Simulation summary

[r²SCAN] delafossite YCuO₂ [R3̄m], Cd_Y defect, 1 in every 7 substituted: net spin moment of the cell = 1 μB, largest spin moment on one atom = 0.138 μB